First-principles data

## Ti₂InC MAX phase
r²SCAN results
average imaginary part of the interband relative permittivity (800–2500 nm): 24

## Ca₂Pd₅Si₃ [Ibam]
r²SCAN results
absorption cross section per unit volume of a small sphere in water from 400 to 700 nm: 31 μm²/μm³
absorption cross section per unit volume of a small sphere in water from 700 to 1350 nm: 4.7 μm²/μm³